tetragonal Ba₄SnBr₁₀ [I4/m] by DFT (r2SCAN) => atomic volume 37.0 A^3/atom
rhombohedral PtAg [R-3m], at 2.5 GPa by PET-MAD-S 1.6 (machine-learned potential) => atomic volume 15.9 A^3/atom
La6InSn2 [P-62m] by DFT (r2SCAN) => atomic volume 34.0 A^3/atom
rhombohedral Pd₃Se₂ [R32] by DFT (r2SCAN) => atomic volume 18.9 A^3/atom